{"compound": "Fe2CoPdNi4", "space_group": "Pmma", "system": "2 + 2 superlattice", "method": "AM05", "net magnetic moment μ [μB/atom]": 1.29}
{"compound": "In4HgSeTe2", "space_group": "P2/m", "method": "PET-MAD-S 1.6 (machine-learned potential)", "VRH shear modulus G [GPa]": 16.47, "Young's modulus (Voigt–Reuss–Hill average) [GPa]": 43.11, "νH": 0.309, "polycrystalline longitudinal elastic wave velocity vl [km/s]": 2.853, "aggregate shear-wave velocity VS [km/s]": 1.501, "θD^el [K]": 164.1}
{"compound": "K2Na2PoTe", "space_group": "P4/nmm, No. 129", "system": "periodic 2/2 multilayer", "method": "r2SCAN meta-GGA", "average volume per atom [Å3/atom]": 36.1}
{"compound": "Pt10CdIn", "space_group": "Cmmm, No. 65", "system": "periodic 1/1 multilayer", "method": "SevenNet-0 (machine-learned potential)", "bulk modulus B [GPa]": 204}
{"compound": "Pb2Bi2S5", "system": "sheet, 2L, θ = 180°, S atop S", "method": "HSE06 hybrid DFT", "calculated E_gap [eV]": 1.40}
{"compound": "wolframite-type gallium orthoniobate", "method": "MACE-MPA-0 (machine-learned potential)", "bulk modulus B [GPa]": 176}
{"compound": "Hf2ZnN", "space_group": "Cmcm, No. 63", "method": "DFT-LDA", "remark": "doubtful: it includes the strain energy of another functional's geometry", "enthalpy of formation [eV/atom]": -1.37}
{"compound": "Sn4S2Se5Te", "space_group": "P3m1, No. 156", "method": "DFT (PBEsol)", "density of electronic states g(E) within roughly 0.4 eV on either side of the Fermi level [states/eV per atom]": 0.165}
{"compound": "SnTe (stannous telluride)", "space_group": "P6_3/mmc, No. 194", "method": "TASK", "density of electronic states g(E) within roughly 0.4 eV on either side of the Fermi level [states/eV per atom]": 0.121}
{"compound": "InBiTeSe", "space_group": "R3m", "system": "1 + 1 superlattice", "method": "DFT-LDA", "average volume per atom [Å3/atom]": 28.5}
{"compound": "CsTmO2", "space_group": "R-3m, No. 166", "method": "OFR2", "density of electronic states g(E) within roughly 0.4 eV on either side of the Fermi level [states/eV per atom]": 0.781, "spin polarisation of the electronic states near the Fermi level [%]": -99.95, "highest spin moment of any atom [μB]": 1.816}
{"compound": "AgCuCdSnSe2S2", "space_group": "C2, No. 5", "system": "periodic 1/1 multilayer", "method": "r2SCAN meta-GGA", "enthalpy of formation [eV/atom]": -0.45}
{"compound": "Sr2Y2Cu2SeSTe4", "space_group": "Amm2, No. 38", "method": "MACE-MPA-0 (machine-learned potential)", "average volume per atom [Å3/atom]": 27.4}
{"compound": "NbVSe4", "space_group": "R3m, No. 160", "system": "periodic 1/1 multilayer", "method": "rev-vdW-DF2", "average volume per atom [Å3/atom]": 20.5}
{"compound": "V3Cr3Sn2", "space_group": "R-3, No. 148", "system": "periodic 2/2 multilayer", "method": "r2SCAN meta-GGA", "mass density [g/cm3]": 8.013, "average nearest-neighbour interatomic distance [Å]": 2.460, "a-axis length [Å]": 6.848, "c lattice constant [Å]": 16.72, "average distance from V to its 14 nearest neighbors [Å]": 2.816, "average distance from Cr to its 14 nearest neighbors [Å]": 2.806}
{"compound": "AgC2N3 (silver(I) dicyanamide)", "space_group": "Cmcm, No. 63", "method": "HSE06+D3", "remark": "doubtful: two programs disagree under rev-vdW-DF2", "calculated E_gap [eV]": 4.34}
{"compound": "YSeS", "space_group": "Pmmn, No. 59", "system": "periodic 2/2 multilayer", "method": "HSEsol", "calculated E_gap [eV]": 1.31}
{"compound": "Ta2Cr3Co", "space_group": "R-3m", "method": "SOGGA", "remark": "doubtful: it includes the strain energy of another functional's geometry", "enthalpy of formation [eV/atom]": -0.13}
{"compound": "Mg2TaPd3", "space_group": "P4/mmm, No. 123", "method": "PET-MAD-S 1.6 (machine-learned potential)", "average volume per atom [Å3/atom]": 15.8}
{"compound": "SrRh2B2", "space_group": "Fddd, No. 70", "method": "BLYP", "density of electronic states g(E) within roughly 0.4 eV on either side of the Fermi level [states/eV per atom]": 0.254}
{"compound": "SrY2Se2S2", "space_group": "P2/m, No. 10", "system": "periodic 3/3 multilayer", "method": "HSE06 hybrid DFT", "enthalpy of formation [eV/atom]": -2.26}
{"compound": "K2BiSbS2Te2", "space_group": "P2_1/m, No. 11", "system": "periodic 2/2 multilayer", "method": "DFT (PBEsol)", "average distance from Bi to its 6 nearest neighbors [Å]": 2.986, "average distance from Sb to its 6 nearest neighbors [Å]": 2.928}
{"compound": "NbVC2", "space_group": "P4/mmm", "system": "1 + 1 superlattice", "method": "r2SCAN meta-GGA", "mass density [g/cm3]": 6.817, "average nearest-neighbour interatomic distance [Å]": 2.164, "a-axis length [Å]": 3.074, "c lattice constant [Å]": 4.328, "average distance from Nb to its 6 nearest neighbors [Å]": 2.170, "average distance from V to its 6 nearest neighbors [Å]": 2.170}
{"compound": "HfNbCS", "space_group": "P-6m2, No. 187", "method": "DFT-LDA", "density of electronic states g(E) within roughly 0.4 eV on either side of the Fermi level [states/eV per atom]": 0.346}